Calculated properties

DFT (PBEsol) run on InAl2Sb3 (space group Cm), neutral In vacancy, 30-atom cell finished: calculated width of the largest electronic gap close to EF = 0.661 eV, calculated E_gap (HOMO-LUMO) = 0.000 eV
r2SCANh run on SnGe₃Si₂N₈ (space group Pm, #6), v_{N}× center (site 2 of 8), calculated in a cell of 28 atoms (remark: doubtful: the moment doesn't fit the electron count, so bands are partly filled on this k-mesh) finished: calculated width of the largest electronic gap close to EF = 0.833 eV, calculated E_gap (HOMO-LUMO) = 0.000 eV, net μ_spin per cell = 0.750 μ_B, highest spin magnetic moment among all atomic sites = 0.066 μ_B
PET-OMat-S (machine-learned potential) run on TaNbCN (space group Pmm2, #25) finished: Hill-averaged shear modulus GH = 137.4 GPa, Hill-averaged Young's modulus = 355.6 GPa, Poisson's ratio from the Hill-averaged bulk and shear moduli = 0.294
DFT (PBEsol) run on Ag₂InSn (space group P2₁/m, #11), (010) surface, 7.4 Å slab finished: surface energy per unit area = 0.60 J m⁻²